Simulation summary

When an isolated slab with 6 metal-atom layers built from bulk P21/c Hf₀.₅Zr₀.₅O₂ in the (001) orientation (Hf/Zr alternating planes, 2×1 cell, bare surfaces, 2 In_Hf and 1 V_O per 53 Å² cell, dopants in the surface cation layer of the face whose vacuum level was lower before doping) is calculated with LDA on r2SCAN+rVV10 geometries (remark: the same calculation in r2SCAN+rVV10 missed its lab check), the segregation energy of In from the film's middle, negative if favorable is -0.937 eV per In. When the Ga_In–V_In complex in bixbyite indium sesquioxide (space group Ia-3) (6-fold O-coordinated In site (mean distance 2.19 Å) and 6-fold O-coordinated In site (mean distance 2.19 Å), total magnetic moment 2 μB for q = +1 and 1 μB for q = 0) is calculated with r²SCAN (remark: the same atoms are lower as another defect; the host also self-traps holes; such energies were too low in their lab check), the E_abs for hole photoemission to the valence band from q = +1 (vertical) is 0.72 eV. We ran B3LYP-D4/C-PCM on the third transition state in the aqueous oxidation of the Ga-P bond of Ga(OH)2(H2O)-PH2 (a cluster model of GaP) by H2O2 with H3O⁺ (3 further explicit waters, etchant at 1 mol/L, its parts already together, multistep oxidation; at this point: P-O forms, Ga-P breaks, O-O breaks and H transfer) and found that its Ga(central)–P(leaving) bond length is 2.866 Å and its magnitude of the imaginary wavenumber is 566 1/cm. When an antipolar Pbca ZrO₂ (001) slab in vacuum (6 cation layers) (orientation referred to a 10.1 Å × 5.3 Å × 5.1 Å cell, uncovered faces, each 53 Å² cell containing 2 Gd in place of central-layer Zr plus 1 O vacancy) is calculated with one-shot HSE06 on r2SCAN+rVV10 orbitals and geometries (remark: not checked against measurements; the doped film is only metastable; includes a rearrangement of a face), the energy of solution of bixbyite Gd₂O₃ with formation of monoclinic ZrO₂ is 0.200 eV per Gd. When an ordered alloy with sulfur at a site fraction x = 1/8 on the nitrogen sublattice of titanium mononitride (TiN) (space group Fm-3m) (neutral Ti8N7S cell of symmetry Fm-3m, in tension along [100], other stresses relaxed) is calculated with r²SCAN, the transverse strain ε_⊥ orthogonal to [010] and the load under an applied tensile strain of 1% is -0.2 %, the transverse strain ε_⊥ orthogonal to [010] and the load under an applied tensile strain of 2.5% is -0.4 %, the transverse strain ε_⊥ orthogonal to [010] and the load under an applied tensile strain of 5% is -0.7 %, the transverse strain ε_⊥ orthogonal to [010] and the load under an applied tensile strain of 7.5% is -1.1 %, the transverse strain ε_⊥ orthogonal to [010] and the load under an applied tensile strain of 10% is -1.5 % and the transverse strain ε_⊥ orthogonal to [010] and the load under an applied tensile strain of 12.5% is -1.8 %. We ran HSE06 ΔSCF on r2SCAN+rVV10 geometries on a C atom (bonded to 3 C and Ru) of intact adsorbed Ru(EtCp)2 on bare monoclinic HfO2(001) (coverage 0.95 per nm²) (remark: its lab check passed, but had no case like this; the surface is metastable, as it has a lower form; partly dissociated, with a bond stretched by over 18%; a bond of the surface opens) and found that its E_B(C 1s) (adsorbate-free surface E_vac = 0, calibrated to one experimental line) is 290.76 eV. When oxygen vacancy near the Al₂O₃/Ge(001) interface (6.0 Å inside amorphous Al₂O₃ from interface 1 between Al₂O₃ and the upper (001) surface of Ge, 3-fold Al-coordinated site) is calculated with HISS (remark: one site in one model; one charge is only metastable; includes a wider rearrangement of the stack; not converged with the cell's size; a lower structure may be missing; the same calculation in HSE06 missed its lab check), the thermodynamic transition level ε(+2/+1) relative to the Ge valence band maximum is 4.03 eV and the thermodynamic transition level ε(+2/0) relative to the Ge valence band maximum is 2.82 eV. We ran PBEsol ΔSCF on r2SCAN geometries on the Hf_Si–Naᵢ complex in alpha-quartz silicon dioxide (space group P3₂21) (charge +1, atom: O with 1 Si at 1.62 Å, 1 Hf at 1.96 Å and 1 Na at 2.48 Å, 2.0 Å from the defect) (remark: such values missed their lab check) and found that its O 1s core-level shift relative to the perfect crystal is 0.18 eV. We ran HSE on the Mg_Hf–Sr_Hf complex in ordered Hf₀.₅Zr₀.₅O₂ (space group Pc) (polar orthorhombic phase, Hf and Zr in alternate (001) planes, charge -1, spin 1/2, about C1 symmetry, nucleus: Zr with 7 O at 2.04 to 2.50 Å, 3.46 Å from the atom with the most spin) (remark: this charge is never the stable one; the isotropic part is numerically unsure by about 3 MHz; the isotropic part lacks core polarization) and found that its A(⁹¹Zr) principal value (smallest in magnitude) is 3.87 MHz, its ⁹¹Zr principal hyperfine coupling constant of intermediate magnitude is 5.27 MHz and its ⁹¹Zr hyperfine interaction tensor eigenvalue of greatest magnitude is 5.72 MHz. When Inᵢ in niobium mononitride (NbN) (space group P-6m2) is calculated with r²SCAN (remark: not checked against measurements; it pushes an atom of Nb off its site), the In defect formation energy (reference: elemental bulk In) is 14.06 eV. We ran r²SCAN on an O atom (bonded to 2 In, 1 Ga and 1 Zn; 3.37 Å from the defect) at an O vacancy holding one H (charge -1; as H on metal; the missing O was bonded to 2 Ga and 1 Zn; nearest metals Ga at 1.5 Å, Ga at 1.5 Å, Zn at 2.1 Å, Zn at 3.5 Å and Zn at 3.6 Å) in amorphous mixed oxide of indium, gallium and zinc in the atomic proportions 1:4:1 (remark: such values missed their lab check; a learned potential made the glass; metals trap two of the electrons, and in HSE06 such forms are almost never as stable as charge +1) and found that its nuclear quadrupole coupling constant C_Q of ¹⁷O is 3.08 MHz and its asymmetry parameter η of the electric field gradient tensor is 0.69. We ran r2SCAN+rVV10 on Ca/Ti co-substituted wurtzite GaN with cation-site fractions of 8.33% Ca and 8.33% Ti ((0001) film, +2% biaxial strain, Ga₄₀Ca₄Ti₄N₄₈ SQS cell, homogeneous polarization switching via the h-BN-like structure) (remark: not checked against measurements) and found that its energy barrier for polarization reversal is 358.7 meV per formula unit, its relative energy of the reversed state (initial state = 0, dopants not redistributed) is 9.6 meV per formula unit and its P_sp (half the switching charge along c) is 119.8 μC/cm2. We ran r²SCAN on Pb-doped 3C-SiC (F-43m) with 3.12% of the Si sites substituted (1.5×10²¹ cm⁻³) (non-SOC calculation, ordered array of neutral impurities, host at its undoped r2SCAN lattice constants) (remark: not checked against measurements) and found that its ratio of free-carrier concentration in the host bands to dopant concentration is 0.00. When a surface Ta atom (bonded to 10 Ta, and to 2 C and O of the adsorbate; level with the adsorbate-free surface's top heavy atom) beside the adsorbed product of the step Mo(CO)6 → Mo(CO)5* + CO* on clean Ta(110) surface (adsorbate coverage of 0.81 per nm²) is calculated with RPBE ΔSCF on r2SCAN+rVV10 geometries (remark: its lab check passed, but had no case like this; the product may have lower forms), the E_B(Ta 4f7/2) (E_F = 0, calibrated to one experimental line) is 22.08 eV and the Ta 4f7/2 relative binding energy (substrate line set to zero) is 0.52 eV. When cleavage of SiH₂Cl₂* into SiHCl₂* + H* on a CoSi₂(111) slab terminated by Si and pre-covered by 3.4 acac per nm² (1.49 nm² cell, acac: acetylacetonate) is calculated with rev-vdW-DF2 (remark: this method missed its lab check on clean surfaces' barriers; the layer has a lower arrangement that the search missed; the surface itself rearranges; counts from the reactant's rearranged layer; the top may be too high, as its layer is in a higher form than the reactant's; the clean surface's cell may differ in width; the clean surface's value is doubtful), the difference in gas-referenced transition-state energy between the covered and clean surfaces (covered − clean) is 0.79 eV. We ran TASK on F on N's site with added H near the interface of Al2O3 on GaN(0001) (4.7 Å into the GaN from interface 1, the Ga face, (0001), of GaN against Al2O3) (remark: one site in one model; its depth differs with its charge; the same calculation in HSE06 missed its lab check) and found that its energy of the +3/+1 transition level relative to the valence-band edge of GaN is 0.89 eV.